Computed values

Q: What does transition-state theory on rev-vdW-DF2//r2SCAN+rVV10 give for the reaction TaCl5 → TaCl4* + Cl* at a full inhibitor layer of butanethiol (bound by BuSH → C4H9S* + ½ H2; 6.1 per nm²) on clean W(110) surface (1.48 nm² surface unit cell, gas-phase pressure of 10 Pa) (remark: not checked against measurements; a higher saddle may lie on the way; an unconfirmed saddle; the inhibitors move aside, over an unknown barrier; with estimated vibrations)?
A: The log10 of the rate constant of the reaction from the adsorbed state in s⁻¹ (400 °C) is -11.0.

Q: What does transition-state theory on r2SCAN+rVV10 give for HfCl4 adsorbed on a full inhibitor layer of pinacolborane (bound by HBpin + H* → BC6H12O2* + H2; 3.3 per nm²) on amorphous HfO2 with 6.7×10¹⁴ OH/cm² (A = 1.19 nm² per cell) (remark: not checked against measurements; one patch of a glass that a learned potential made; with estimated vibrations)?
A: The log10 of the rate constant of molecular desorption in s⁻¹ (150 °C) is 12.6.

Task: estimate the transition-state theory on HSE06-D3(BJ)//r2SCAN+rVV10 result for bis(hexafluoroacetylacetonato)copper adsorbed on a full inhibitor layer of (dimethylamino)trimethylsilane (bound by SiMe3(NMe2) + H* → SiC3H9* + C2H7N; 0.7 per nm²) on methylated a-SiO2 (SiOCH model) with 2.8 Si-CH3 and 1.4 OH per nm² (1.45 nm² surface unit cell, gas-phase pressure of 10 Pa) (remark: not checked against measurements; crowded by its periodic images; one patch of a glass that a learned potential made; the slab may have a lower form; with estimated vibrations).
Answer: log10 of the equilibrium fractional coverage by the intact molecule, ignoring reactions (250 °C) -7.2

Q: What does transition-state theory on rev-vdW-DF2//r2SCAN+rVV10 give for the reaction Ru(tmm)(CO)3 → C7H5O3Ru* + H* (by C-H scission; Ru(tmm)(CO)3 = tricarbonyl(trimethylenemethane)ruthenium) on clean Cu(100) surface (1.01 nm² surface unit cell, gas-phase pressure of 10 Pa) (remark: this method missed its lab check on sticking probabilities)?
A: The log10 of the reverse rate constant in s⁻¹ (250 °C) is 8.2 and the log10 of the reaction probability per collision (250 °C) is -6.5.

Q: What does RPBE//r2SCAN+rVV10 give for the reaction Ru(tmm)(CO)3 → Ru(tmm)(CO)2* + CO (Ru(tmm)(CO)3 = tricarbonyl(trimethylenemethane)ruthenium) on TiN(111) fully covered by NH groups sitting where the next N atoms would be (A = 0.93 nm² per cell) (remark: r2SCAN+rVV10 missed its lab check on barriers)?
A: The activation barrier (from the adsorbed state) is 1.79 eV and the transition-state energy (relative to the separated reactants) is 2.07 eV.

Q: What does transition-state theory on rev-vdW-DF2//r2SCAN+rVV10 give for tris(tert-butoxy)(hydroxy)silane adsorbed on a full inhibitor layer of aniline (bound by aniline → C6H6N* + ½ H2; 1.9 per nm²) on bare Ru(0001) (1.57 nm² cell, gas at 10 Pa) (remark: not checked against measurements; with estimated vibrations)?
A: The log10 of the equilibrium fractional coverage by the intact molecule, ignoring reactions (250 °C) is -3.4.